Calculated properties

Task: estimate the HSE result for As16Hg3Mg [P-1, No. 2].
Answer: calculated energy band gap 0.80 eV

When O2Ti (P42/mnm) is measured, the highest zone-centre phonon is 24.78 THz (rutile, B2g mode, Raman scattering).
Task: estimate the r2SCAN+U result for rutile O2Ti [P42/mnm, No. 136] (remark: without LO-TO splitting).
Answer: highest phonon wavenumber at q = 0 (without LO–TO splitting) 811 cm^-1

Task: estimate the r²SCAN result for IrNaO2 [R-3m, No. 166].
Answer: volume per atom 11.1 Å^3/atom

Task: estimate the r²SCAN result for Ag2MgSnTe4 [I-4].
Answer: crystallographic density D_x 5.36 g cm⁻³, decomposition energy (negative if stable) -1 meV per atom and atomization energy per atom 2.86 eV per atom